| Compound | System | Functional | Remark | Lower limit of log10 of the uptake-rate ratio W(110)/SiO₂ at 250 °C | Lower limit of log10 of the uptake-rate ratio W(110)/SiO₂ at 350 °C | Upper estimate of log10 of the uptake rate on W(110) relative to SiO₂ at 250 °C | Upper estimate of log10 of the uptake rate on W(110) relative to SiO₂ at 350 °C |
|---|---|---|---|---|---|---|---|
| bare W(110) surface relative to amorphous SiO₂ with 4.1 OH nm⁻² | initial uptake of HfI4 after the inhibitor acetylacetone (enol) (100 Pa; a full layer wherever it stays), precursor gas at 10 Pa | transition-state theory on r²SCAN+rVV10 (no better than guessing on published processes) | this method missed its lab check on sticking probabilities; first steps on ideal surfaces, not a film's selectivity; one patch of a glass that a learned potential made; the limits are for a further step that takes 1 s or no time; the reference surface relaxed to a lower form; the slab has a lower form; this approach missed its lab check on selectivity | -16.7 | -16.8 | -15.5 | -13.9 |